First-principles data

Formula; Space group; System; Theory; Remark; Result
m-zirconium dioxide; -; complex of a La-for-Zr substitution and a N-for-O substitution, charge -1, spin 1/2, on the O site with 4 Zr at a mean 2.21 Å, about C1 symmetry, nucleus: Zr with 6 O at 2.05 to 2.36 Å and 1 N at 2.19 Å, 2.19 Å from the atom with the most spin; PBEsol on HSE06 geometries; this charge is never the stable one; "e²qQ/h (⁹¹Zr) -30.7 MHz; net unpaired spin inside the atomic Voronoi polyhedron -0.003 electrons"
beta-Si3N4; P63/m; Si on N's site next to Si on N's site, in its lowest form at each charge; DD-r2SCAN; "the pair may not be bound; not checked against measurements"; "relaxation volume in charge state +2 with the Fermi level at the valence band maximum 32.0 Å³; relaxation volume of the defect with charge +2, electron chemical potential at the CBM 36.5 Å³; gradient of formation energy against tensile biaxial strain, (001) plane, charge +2, p-type limit (E_F at VBM) -1393 meV/%; strain sensitivity of the charged-state formation energy at the VBM, q = +2, uniaxial tensile stress along [100], signed per unit tensile strain -401 meV/%"
one additional C atom incorporated in an amorphous Ru72B28 matrix; -; in one cell, at the highest saddle of the easiest endless path, with nearby atoms Ru 1.89, Ru 1.90, Ru 2.05, Ru 2.13, Ru 2.31 Å away; DFT-r2SCAN; "a learned potential made the glass; no mode is imaginary here, as the unstable one also moves the host"; "ν_min of the three C modes (host fixed) 309 cm-1; intermediate of the three vibrational eigenfrequencies of the C atom in a static host 413 cm-1; vibration frequency of the stiffest of the three carbon modes in a static host 839 cm-1"
hydrogen interstitial (H_i) in a-In-Al-Zn-O with In:Al:Zn = 3:1:2; -; 154-atom supercell, sample 2; DD-PBE0 + transition-state theory with r2SCAN prefactors; "a learned potential made the glass; the activation energy is too high, to judge by measurements on In-Ga-Zn oxides"; "log D (base 10, D in cm²/s) for the +1 charge state at 100 °C -19.2; log D (base 10, D in cm²/s) for the +1 charge state at 200 °C -15.3; log D (base 10, D in cm²/s) for the +1 charge state at 300 °C -12.8; log D (base 10, D in cm²/s) for the +1 charge state at 400 °C -11.1"
HCHO* dissociation to CH2* + O* over ε-TaN(10-11) with N termination; -; -; optB88-vdW//rev-vdW-DF2; the same calculation in rev-vdW-DF2 missed its lab check; "reaction barrier measured from the adsorbed reactant 0.76 eV; E_a,app (from the gas-phase reactant) -2.45 eV"
amorphous oxide of In and Ga in the atomic ratio 2:1; -; "In atom (with a share of the trapped electrons; neighbours O at 2.10, 2.29, 2.37 and 2.45 Å; H at 2.22 Å; nearest metal Ga at 2.71 Å; 1.76 Å from the defect) at an O vacancy with one H 2.8 Å away (charge -1; as H on metal; the missing O was bonded to 2 In and 2 Ga; the metals nearest to the vacant site are In at 1.8 Å, Ga at 1.9 Å, In at 2.2 Å, Ga at 2.5 Å and Ga at 3.6 Å)"; LAK ΔSCF on r2SCAN geometries; "not checked against measurements; a learned potential made the glass; metals trap two of the electrons, and in HSE06 such forms are almost never as stable as charge +1; includes a lasting rearrangement of the glass; without the cell's charged background, about 0.2 eV higher per unit of positive charge"; In 3d binding energy relative to the average for indium in the defect-free film -0.09 eV
amorphous indium gallium zinc oxide with an atomic ratio of In:Ga:Zn = 4:1:1; -; "O atom (bonded to 2 In and 1 Zn; 1.89 Å from the defect) at interstitial H (charge -1; as a hydroxyl; nearest metals In at 2.5 Å, In at 2.5 Å, Zn at 2.5 Å, In at 2.8 Å and In at 3.0 Å)"; DFT-r2SCAN; "such values missed their lab check; a learned potential made the glass; metals trap two of the electrons, and in HSE06 such forms are almost never as stable as charge +1; includes a lasting rearrangement of the glass"; "¹⁷O quadrupole coupling constant (C_Q) 3.59 MHz; asymmetry parameter η of the electric field gradient tensor 0.26"
ordered AlSb0.125As0.875; #216; C-for-As substitution, ordered alloy, 24g site, 4 Al nearest neighbours at a mean 2.47 Å, under the growth conditions most favourable to the defect, Δμ_C = 0 eV, Δμ_As = -0.86 eV; r2SCAN with HSE06 band edges + a hydrogenic model with r2SCAN's band mass; not checked against measurements; formation energy E_f of the defect with charge 0 for a Fermi level at the top of the valence band 2.00 eV
zinc-blende GaP; F-43m; O on P's site next to a vacancy of Ga, charge -1, spin 1/2, about C1 symmetry, nucleus: Ga with 4 P at 2.36 to 2.41 Å, 5.58 Å from the atom with the most spin; PBEsol on HSE06 geometries; -; net unpaired spin inside the atomic Voronoi polyhedron 0.028 electrons
Si0.5Ge0.5(100)-(2×1), with one Cl on each dimer atom; -; "C atom (in C8H24HfN4; bonded to 3 H and N; C-N 1.48 Å; one of 2 alike) of reacted Hf(NMe2)4 (turned into C8H24ClHfN4 (with Cl from the slab, on Si)), coverage 0.82 per nm²"; PBEsol ΔSCF on r2SCAN+rVV10 geometries; "not checked against measurements; one random arrangement of the alloy; other products may be lower"; carbon 1s core-electron binding-energy shift relative to C bonded to 3 H and N in gaseous Hf(NMe2)4, averaged over 8 such atoms -0.44 eV
a shorted capacitor of polar (Pca21) Hf0.5Zr0.5O2 (001) between Ti-ended TiN(111) electrodes; -; 8 cation planes thick, ordered alloy, rock-salt TiN strained to fit the film, abrupt single-domain model, polarization counted from cubic fluorite, with Nb in place of all the outermost cations and 1/2 O added for each outermost cation at its top interface; spin-polarized r2SCAN+rVV10 on geometries relaxed without spin; not checked against measurements; areal energy difference ΔE/A (polarised up minus polarised down) -0.44 J/m^2
amorphous oxide of In and Zn in the atomic ratio 1:2; -; "Zn atom (neighbours O at 1.93, 1.97, 1.98 and 2.13 Å; nearest metal Zn at 2.78 Å; 2.7 Å from the defect) at interstitial H (charge +1; as a hydroxyl; nearest metals Zn at 2.5 Å, Zn at 2.5 Å, Zn at 2.7 Å, Zn at 2.7 Å and In at 2.8 Å)"; LAK on r2SCAN geometries; "such values missed their lab check; a learned potential made the glass"; "⁶⁷Zn NMR quadrupolar coupling parameter C_Q 23.3 MHz; asymmetry parameter η of the electric field gradient tensor 0.63"